Computed values

| Crystal | Symmetry | Case | Theory | Remark | Result |
|---|---|---|---|---|---|
| clean TiN(100) surface | - | ordered monolayer of the carboxylic acid C5H10O2 (R-COOH → RCOO* + ½ H2, R = butyl) | optB88-vdW on rev-vdW-DF2 geometries | not checked against measurements; a small difference, which magnifies errors | reaction energy per added molecule (on going from 3.20 to 3.74 per nm², negative if favourable) -2.7 eV; reaction energy per added molecule (on going from 3.74 to 4.48 per nm², negative if favourable) -3.0 eV |
| ScPtGe | Pnma, #62 | r²SCAN meta-GGA geometry, axes labelled c, a, b from longest to shortest | DFT (PBEsol) | - | mean Fermi velocity 5.26 ×10⁵ m/s |
| CH3C(CH2)(CH3)N* → CH3C(CH3)N* + CH2* on Si-terminated Mo3Si(110) | - | - | harmonic transition-state theory on r2SCAN+rVV10//rev-vdW-DF2 | the same calculation in rev-vdW-DF2 missed its lab check on barriers | log10 of the forward rate constant in s⁻¹ (200 °C) -1.2; log10 of the forward rate constant in s⁻¹ (300 °C) 1.3; log10 of the forward rate constant in s⁻¹ (400 °C) 3.1; log10 of the backward rate constant in s⁻¹ (300 °C, per site at unit coverages) 3.7 |
| amorphous InGaZnO4 of low density (5.53 g/cm³) | - | O atom (bonded to 1 In, 1 Ga and 1 Zn; 3.50 Å from the defect) at an O vacancy holding two H (charge 0; as two H on metals; the missing O was bonded to 4 In; nearest metals In at 2.1 Å, In at 2.3 Å, In at 2.3 Å, In at 2.5 Å and Zn at 3.5 Å) | r2SCAN meta-GGA | not checked against measurements; a learned potential made the glass; the structure isn't a minimum in HSE06; with the core hole its sign may differ | initial-state O 1s binding-energy shift (relative to its element's mean in the defect-free film) -0.14 eV; initial-state O 1s binding-energy shift (relative to the same atom without the defect) -0.11 eV |
| layer-ordered wurtzite AlN with Sc on 50% of cation sites, all in every second (0001) cation layer | - | single-domain configuration, supercell of Al24Sc24N48, σij = 0 for all components | r2SCAN meta-GGA | - | elastic constant C11 279 GPa; elastic constant C12 122 GPa; elastic constant C13 131 GPa; elastic constant C33 206 GPa; elastic constant C44 74 GPa |
| one Ru atom adsorbed on W(110) containing 25 at.% Ru in the topmost layer | - | - | transition-state theory on PBEsol with r2SCAN+rVV10's prefactor | not checked against measurements; the added element's arrangement is assumed | rate per path of hopping in the easiest direction (25 °C) 4.1e-05 s⁻¹; rate per path of hopping in the easiest direction (100 °C) 0.087 s⁻¹; rate per path of hopping in the easiest direction (250 °C) 550 s⁻¹; rate per path of hopping in the easiest direction (400 °C) 70000 s⁻¹ |
| bare Cu(111) surface | - | N atom (bonded to H, C and N) of intact adsorbed 1,2,4-triazole, adsorbed at a surface density of 1.14 × 10¹⁴ per cm² | r2SCAN+rVV10 | - | bond length N-H 1.02 Å; bond length N-C 1.34 Å; bond length N-N 1.35 Å; height above the adsorbate-free surface's top heavy atom 2.9 Å |
| clean monoclinic ZrO2(-111) surface | - | etch step *ZrF2 + *O + HF(g) → *ZrF2-F + *O-H (HF splitting its H-F bond; once the site has reacted with 2 HF), 1.33 nm² slab cell | RPBE//r2SCAN+rVV10 | not checked against measurements | adsorption energy before reaction (negative if bound) -0.45 eV |
| zinc-blende InP | F-43m | B migration by the interstitial mechanism, path: the lowest for long-range travel, charge +1 | r2SCAN meta-GGA | a rival form or path lies close; this method missed its lab check | migration volume (positive if pressure raises the barrier) -9.9 Å³; slope of the migration barrier with tensile biaxial strain in the (001) plane (minimum over orientations) 25 meV/%; slope of the migration barrier with tensile biaxial strain in the (001) plane (maximum over orientations) 66 meV/%; slope of the migration barrier with tensile strain under uniaxial stress along [110] (minimum over orientations) 5 meV/%; slope of the migration barrier with tensile strain under uniaxial stress along [110] (maximum over orientations) 51 meV/% |
| gas-phase dissociation Si(NMe2)(OEt) → Si(OEt) + NMe2 | - | - | CCSD(T)//ωB97X-D3(BJ) | not checked against measurements | bond dissociation energy at 0 K 4.01 eV |
| gas-phase dissociative ionization e⁻ + GaMe2(GeH3) → GaMe2⁺ + GeH3 + 2 e⁻ | - | - | CCSD(T)//ωB97X-D3(BJ) | not checked against measurements | thermochemical threshold energy at 0 K 8.89 eV |
| thermal ALD of TiAl on Al-terminated γ-TiAl(110) from Ti(N(CH3)2)3Cp, then Al(C2H5)3 | - | doses: 10 Pa for 2 s then 100 Pa for 10 s, with 5 s purges | a mean-field microkinetic model on optB88-vdW//rev-vdW-DF2 (worse than guessing on published processes) | this model missed its lab check; the model has no sink for the precursor's carbon, so any that stays limits growth; no growth of TiAl, with solid TiC favoured; that may be false, as this functional puts deposition too far uphill | net Al growth per cycle (100 °C) 0.00 atoms/nm²; net Ti growth per cycle (100 °C) 0.00 atoms/nm²; net Al growth per cycle (300 °C) 0.00 atoms/nm²; net Ti growth per cycle (300 °C) 0.00 atoms/nm² |
| gaseous Mo(allyl)(CO)2 | - | name: (allyl)dicarbonylmolybdenum | binary-encounter-Bethe (BEB) theory on Hartree-Fock orbitals with an ωB97M-V threshold | not checked against measurements; Hartree-Fock's electronic state may differ from DFT's; a ground state's spin is unsure | peak total electron-impact ionization cross section 18.2 Å²; electron energy at the peak of the ionization cross section 78 eV |
| a-InGaZnO (In:Ga:Zn = 2:1:1) | - | O atom (bonded to 1 In and 2 Ga; 3.46 Å from the defect) at an O vacancy (charge 0; the missing O was bonded to 3 In and 1 Ga; nearest metals In at 1.8 Å, Ga at 1.9 Å, In at 2.6 Å, In at 3.4 Å and In at 3.6 Å) | HSE06 on r2SCAN geometries | such values missed their lab check; a learned potential made the glass | quadrupole coupling C_Q of ¹⁷O 6.02 MHz |
| amorphous Si3N4 with surface densities of 4.3 NH2 and 4.3 NH per nm² | - | reaction N-H* + Ru(EtCp)2 → N-Ru(EtCp)* + EtCpH (Ru(EtCp)2 = bis(ethylcyclopentadienyl)ruthenium), in-plane cell area 1.16 nm² | ωB97M-V//r2SCAN+rVV10 | r2SCAN+rVV10 missed its lab check on barriers; a higher saddle may lie on the way; a lower path may exist; crowded by its periodic images; its edge-sharing tetrahedra may be unusually reactive; one patch of a glass that a learned potential made; the slab has a lower form | activation barrier (from the adsorbed state) 3.03 eV |
| InMe2(OiPr) adsorbed on hydroxylated α-Al2O3(0001), with 15.3 bridging OH per nm² | - | molecular adsorption, coverage 0.73 nm⁻² | r2SCAN+rVV10 | not checked against measurements; counts from the monomer, though the vapour can be largely dimers | adsorption energy (negative if bound) -2.04 eV |
| unsupported (101) nanosheet comprising 6 cationic layers of t-HfO2 (P42/nmc) | - | indexed on a 3.6 × 3.6 × 5.2 Å cell, bare, doped with 1 Al for Hf and 1 interstitial H per 45 Å² cell, dopants in the second cation layer | one-shot HSE06 on r2SCAN+rVV10 orbitals and geometries | the same calculation in r2SCAN+rVV10 missed its lab check; the doped film is only metastable; the doped film is only metastable with the dopants in the middle | segregation energy from the film's middle (negative if favorable) -0.432 eV per Al |
| interstitial N inside the layer in free-standing monolayer ZrNCl (β) | - | - | HSE06 hybrid DFT | such sites, shapes and spins missed their lab check | net spin moment (charge +2) 1 μB; net spin moment (charge +1) 0.0 μB; net spin moment (charge 0) 1 μB; net spin moment (charge -1) 0.0 μB |
| model 2 of the SiO2/Si(001) interface | - | Si atom (bonded to 1 O at 1.64 Å and 3 Si at 2.36 to 2.40 Å; 2.3 Å into the Si from the interface) in a stack | HSE06 hybrid DFT | one small model of the interface | intrinsic-atomic-orbital (IAO) charge of Si (ground state) 0.53 e |
| monoclinic HfO2 | P21/c | F on O's site next to interstitial H, on the O site with 3 Hf neighbours at a mean 2.08 Å, net spin 1 μB at charge -1 and 0 μB at charge -2, in a metastable form at charge -2 | HSE06 hybrid DFT | one charge is never the lowest (negative U); one charge would lose its carrier to a band; the host also self-traps holes; such energies were too low in their lab check | vertical emission energy if radiative (hole capture at charge -2) 4.92 eV |
| a-InGaZnO (In:Ga:Zn = 5:1:3) | - | Zn atom (bonded to 4 O; 3.83 Å from the defect) at an O vacancy (charge +2; the missing O was bonded to 3 In and 1 Zn; nearest metals In at 2.3 Å, In at 2.3 Å, Zn at 2.6 Å, In at 2.6 Å and In at 3.7 Å) | r2SCAN meta-GGA | such values missed their lab check; a learned potential made the glass; the sign means little, as η is near 1 | quadrupole coupling C_Q of ⁶⁷Zn 18.1 MHz; field-gradient asymmetry η 0.94 |
| amorphous SiO2 surface with an OH density of 4.1 nm⁻² | - | reaction O-[C4H12NSi]* + MoOCl4 → O-MoCl4(O[C4H12NSi])* at a full inhibitor layer of bis(dimethylamino)dimethylsilane (bound by SiMe2(NMe2)2 + H* → SiC4H12N* + C2H7N; 2.1 per nm²), in-plane cell area 1.45 nm² | r2SCAN+rVV10 | not checked against measurements; one patch of a glass that a learned potential made; the slab has a lower form | transition-state energy (relative to the separated reactants) 1.20 eV; reaction energy (from the separated reactants to the adsorbed products) -0.03 eV |
| zinc-blende Ge0.5Si0.5 | - | Br substituting for Ge (Br_Ge), chemical potentials referenced to the elemental phases | r2SCAN with HSE06 band edges | a lower state may be missing; not checked against measurements | formation energy with Fermi level in mid gap 3.34 eV; most stable charge with Fermi level in mid gap 1 e |
| a-InGaZnO (In:Ga:Zn = 3:1:2) | - | O atom (neighbours Zn at 1.83 Å (which has 3 O), Ga at 1.93 Å (5 O), In at 2.07 Å (5 O); 2.55 Å from the defect) at interstitial H (charge -1; as H on metal; nearest metals Zn at 1.7 Å, Ga at 1.8 Å, In at 2.6 Å, Ga at 3.2 Å and Zn at 3.2 Å) | r2SCAN ΔSCF | not checked against measurements; a learned potential made the glass; usually not the lowest form at this charge; without the cell's charged background, about 0.2 eV higher per unit of positive charge | core-level O 1s binding-energy shift (relative to its element's mean in the defect-free film) -0.65 eV |
| amorphous In-Zn oxide (In:Zn = 1:2) | - | Zn atom (bonded to 4 O; 3.30 Å from the defect) at an O vacancy (charge 0; the missing O was bonded to 2 In and 3 Zn; nearest metals Zn at 2.0 Å, In at 2.0 Å, Zn at 2.1 Å, In at 2.2 Å and Zn at 2.5 Å) | r2SCAN meta-GGA | not checked against measurements; a learned potential made the glass; it may ionize in a larger cell; with the core hole its sign may differ | initial-state Zn 1s binding-energy shift (relative to its element's mean in the defect-free film) -0.25 eV; initial-state Zn 1s binding-energy shift (relative to the same atom without the defect) 0.08 eV |
| a-InGaZnO (In:Ga:Zn = 4:2:3) | - | O atom (neighbours Zn at 1.89 Å (which has 4 O), Zn at 1.96 Å (4 O), In at 2.05 Å (4 O), In at 2.62 Å (6 O); 1.84 Å from the defect) at an O vacancy (charge +2; the missing O was bonded to 2 In, 1 Ga and 1 Zn; nearest metals Zn at 2.0 Å, In at 2.2 Å, Ga at 2.3 Å, In at 2.6 Å and Zn at 3.1 Å) | r2SCAN ΔSCF | not checked against measurements; a learned potential made the glass; without the cell's charged background, about 0.2 eV higher per unit of positive charge | core-level O 1s binding-energy shift (relative to its element's mean in the defect-free film) 0.55 eV |
| magnesium-doped wurtzite ZnO (50% of cation sites) | - | (0001) film with εxx = εyy = -3% in the film plane, one Zn24Mg24O48 SQS supercell, all dipoles reversed together via the layered hexagonal structure | DFT (PBEsol) | - | spontaneous polarization (half the charge switched along c) 93.9 μC/cm² |
| wurtzite GaN | - | complex formed by As substituting for N and As substituting for N (As_N–As_N), charge state 0 | r2SCAN meta-GGA | such values missed their lab check, which had only other elements | initial-state Ga 2p binding-energy shift from the perfect crystal (one atom 1.5 Å from the defect's centre) 0.17 eV; initial-state Ga 2p binding-energy shift from the perfect crystal (one atom 2.7 Å from the defect's centre) 0.13 eV; initial-state Ga 2p binding-energy shift from the perfect crystal (mean over 3 atoms 2.8 Å from the defect's centre) 0.12 eV; initial-state Ga 2p binding-energy shift from the perfect crystal (mean over 2 atoms 3.6 Å from the defect's centre) 0.13 eV; initial-state Ga 2p binding-energy shift from the perfect crystal (mean over 2 atoms 3.7 Å from the defect's centre) 0.09 eV |
| the gas-phase dissociation HfCp2F2⁺ → HfCpF2⁺ + Cp | - | - | ωB97M-V//ωB97X-D3(BJ) | not checked against measurements | dissociation energy at 0 K 2.35 eV |
| gaseous Zn(OH)(acac) | - | name: (acetylacetonato)(hydroxo)zinc | ωB97M-V without VV10//ωB97X-D3(BJ) | not checked against measurements | mean static electronic polarizability 14.5 Å³ |
| gaseous BF(OH)⁺ | - | singlet, cation of: fluoro(hydroxo)boron | ωB97X-D3(BJ) | - | B-F distance 1.243 Å; B-O distance 1.242 Å; F-B-O angle 175 degrees |
| a-Si2N2O surface with 1.7 NH2 nm⁻², 3.4 OH nm⁻² and 3.4 NH nm⁻² | - | PCl3 adsorbed, 1.18 nm² supercell, gas pressure 10 Pa | transition-state theory on r2SCAN+rVV10 | not checked against measurements; one patch of a glass that a learned potential made; the slab has a lower form | log10 of the equilibrium fractional coverage by the intact molecule, ignoring reactions (250 °C) -7.7 |